First-principles data

[DFT-r2SCAN] Be₅Pt (space group #216): DOS effective mass md* of the conduction band = 5.5 m_0, effective density of states in the conduction band at 300 K = 3.3e+20 per cm³, ΔE to next CB = 3.33 eV, hole effective mass mh* = 0.19 m_0, hole density-of-states effective mass = 1.0 m_0, valence band effective density of states Nv at 300 K = 2.5e+19 per cm³
[DFT-r2SCAN] TmGdRb₂O₄ (space group #164): DOS effective mass md* of the conduction band = 0.96 m_0, effective density of states in the conduction band at 300 K = 2.4e+19 per cm³, energy separation to the next conduction band of the same spin = 0.06 eV, hole effective mass mh* = 3.1 m_0, hole density-of-states effective mass = 5.1 m_0, valence band effective density of states Nv at 300 K = 2.9e+20 per cm³
[r2SCAN+rVV10] TlRb₃Cl₆ (space group #14): DOS effective mass md* of the conduction band = 0.98 m_0, effective density of states in the conduction band at 300 K = 2.4e+19 per cm³, ΔE to next CB = 0.22 eV, hole effective mass mh* = 4.3 m_0, hole density-of-states effective mass = 6.7 m_0, valence band effective density of states Nv at 300 K = 4.4e+20 per cm³
[r2SCAN+rVV10] MgCsSbS₃ (space group #11): DOS effective mass md* of the conduction band = 1.9 m_0, effective density of states in the conduction band at 300 K = 6.4e+19 per cm³, ΔE to next CB = 0.67 eV, hole effective mass mh* = 2.0 m_0, hole density-of-states effective mass = 6.0 m_0, valence band effective density of states Nv at 300 K = 3.7e+20 per cm³
[r2SCAN+rVV10] ScCuSrTeSe₂ (space group #63): DOS effective mass md* of the conduction band = 1.1 m_0, effective density of states in the conduction band at 300 K = 2.9e+19 per cm³, ΔE to next CB = 0.10 eV, hole effective mass mh* = 0.44 m_0, hole density-of-states effective mass = 0.81 m_0, valence band effective density of states Nv at 300 K = 1.8e+19 per cm³
[r2SCAN+U] UAg₃I₂Br₆ (space group #12): DOS effective mass md* of the conduction band = 9.1 m_0, effective density of states in the conduction band at 300 K = 6.9e+20 per cm³, energy separation to the next conduction band of the same spin = 0.00 eV, hole effective mass mh* = 1.3 m_0, hole density-of-states effective mass = 1.4 m_0, valence band effective density of states Nv at 300 K = 4.1e+19 per cm³
[r2SCAN+rVV10] Rb3Bi2NpS6 (space group C2/m): DOS effective mass md* of the conduction band = 1.2 m_0, effective density of states in the conduction band at 300 K = 3.5e+19 per cm³, energy separation to the next conduction band of the same spin = 0.43 eV, hole effective mass mh* = 43 m_0, hole density-of-states effective mass = 12 m_0, valence band effective density of states Nv at 300 K = 1e+21 per cm³
[r2SCAN+U] Li6CoFe(CO3)2(PO4)2 (space group Pm): DOS effective mass md* of the conduction band = 20 m_0, effective density of states in the conduction band at 300 K = 2.3e+21 per cm³, energy separation to the next conduction band of the same spin = 0.93 eV, hole effective mass mh* = 8.9 m_0, hole density-of-states effective mass = 9.3 m_0, valence band effective density of states Nv at 300 K = 7.1e+20 per cm³
[DFT-r2SCAN] Cd₃AgPS₆ (space group #9): DOS effective mass md* of the conduction band = 0.40 m_0, effective density of states in the conduction band at 300 K = 6.4e+18 per cm³, ΔE to next CB = 0.30 eV, hole effective mass mh* = 1.8 m_0, hole density-of-states effective mass = 3.6 m_0, valence band effective density of states Nv at 300 K = 1.7e+20 per cm³
[DFT-r2SCAN] Pb₃TeO₄I₂ (space group #38): DOS effective mass md* of the conduction band = 0.51 m_0, effective density of states in the conduction band at 300 K = 9.1e+18 per cm³, ΔE to next CB = 0.22 eV, hole effective mass mh* = 1.2 m_0, hole density-of-states effective mass = 4.4 m_0, valence band effective density of states Nv at 300 K = 2.3e+20 per cm³
[r2SCAN+rVV10] La₃CI₅ (space group #2): DOS effective mass md* of the conduction band = 2.3 m_0, effective density of states in the conduction band at 300 K = 8.9e+19 per cm³, ΔE to next CB = 0.49 eV, hole effective mass mh* = 1.3 m_0, hole density-of-states effective mass = 1.8 m_0, valence band effective density of states Nv at 300 K = 5.8e+19 per cm³
[r2SCAN+U] Na5Mo2F13 (space group C2/m): DOS effective mass md* of the conduction band = 12 m_0, effective density of states in the conduction band at 300 K = 1.1e+21 per cm³, energy separation to the next conduction band of the same spin = 0.27 eV, hole effective mass mh* = 22 m_0, hole density-of-states effective mass = 29 m_0, valence band effective density of states Nv at 300 K = 3.9e+21 per cm³